Computed values

With r²SCAN+U, we obtain for Cu3O8Pb2Sr2Y (Pmna) a shortest Cu–O distance of 1.87 Å, a shortest Pb–O distance of 2.16 Å, a shortest Y–O distance of 2.39 Å and a shortest Sr–O distance of 2.62 Å.
Calculations on GdCuIn (P-62m) with r²SCAN yield a V/N of 21.3 Å3/atom.
Calculations on ZrMn3B2 (P6/mmm) with r²SCAN yield a (ρλ)_max (worst transport axis) of 18.8 ×10⁻¹⁶ Ω m² and a transport spin polarization of 40 %.
With r²SCAN, we obtain for intermetallic Mg5Pd3 (P-62m) an absorptive part of the interband relative permittivity at 3 eV of 8.6 and an absorptive part of the interband relative permittivity at 5 eV of 4.1.
Calculations on (H3O)2KAlF6 (Pa-3) with r²SCAN yield a C11 of 58.7 GPa, a C12 of 23.4 GPa and a C44 of 16.0 GPa.
With r²SCAN, we obtain for Ba2AgBiO6 (Fm-3m) an absorption cross section per unit volume of a small sphere in water from 400 to 700 nm of 40 μm²/μm³ and an absorption cross section per unit volume of a small sphere in water from 700 to 1350 nm of 15 μm²/μm³.
With r²SCAN, we obtain for intermetallic ZrPtGa2 (Cmcm) a compression modulus of 155 GPa.
With HSE, we obtain for BaCaGaGeN (P21/m) a theoretical bandgap of 0.29 eV.
With r²SCAN, we obtain for intermetallic LaPd8Al4 (I4/mmm) a N_5d(E_F) of La in states/(eV·La atom) of 0.67, a N_4f(E_F) of La in states/(eV·La atom) of 0.062, a N_4d(E_F) of Pd in states/(eV·Pd atom) of 0.27 and a N_3p(E_F) of Al in states/(eV·Al atom) of 0.48.
Calculations on Zr2Co (Pnma) with r²SCAN yield an average net Bader charge per Zr atom of 1.11 e and an average net Bader charge per Co atom of -2.22 e.
Calculations on intermetallic CoIn3 (P42/mnm) with r²SCAN yield a main component V_zz of the EFG tensor at Co of 1.63 ×10²¹ V/m², an EFG asymmetry parameter η at the Co site of 0.33, a Co NQCC (absolute value) of 16.6 MHz and a max. NQR freq. (Co) of 3.51 MHz.
Calculations on La2Au6Ge3 (P-62m) with r²SCAN yield a real part of the dielectric function at 633 nm of -2.3 and an imaginary part of the dielectric constant at a wavelength of 633 nm of 16.
Calculations on Ru-99 Moessbauer spectrometry of bismuth ruthenium oxide Bi2RuO5 (P21/c) with r²SCAN yield a Ru IS vs. Ru metal of -0.28 mm/s, a ruthenium nuclear quadrupole coupling e²Qq of 1.21 mm/s, a main component V_zz of the EFG tensor at Ru of 15.7 ×10²¹ V/m² and an EFG asymmetry parameter η at the Ru site of 0.36.
With r²SCAN+rVV10, we obtain for Ag5Br5Cl2 (P-1) a N_4d(E_F) of Ag in states/(eV·Ag atom) of 0.34, a N_4p(E_F) of Br in states/(eV·Br atom) of 0.45 and a N_3p(E_F) of Cl in states/(eV·Cl atom) of 0.38.
Calculations on intermetallic Ba4PdBi (C2/c) with r²SCAN yield a main component V_zz of the EFG tensor at Pd of 7.08 ×10²¹ V/m², an EFG asymmetry parameter η at the Pd site of 0.73, a Pd NQCC (absolute value) of 113 MHz, a max. NQR freq. (Pd) of 31.2 MHz, a main component V_zz of the EFG tensor at Bi of -6.65 ×10²¹ V/m² and an EFG asymmetry parameter η at the Bi site of 0.78.
Calculations on the mercury zinc neptunium oxide HgZn2NpO6 (P-1) with r²SCAN yield a mean atoms-in-molecules (AIM) basin volume for Hg of 23.1 Å³, a mean atoms-in-molecules (AIM) basin volume for Zn of 10.9 Å³, a mean atoms-in-molecules (AIM) basin volume for Np of 14.2 Å³ and a mean atoms-in-molecules (AIM) basin volume for O of 14.4 Å³.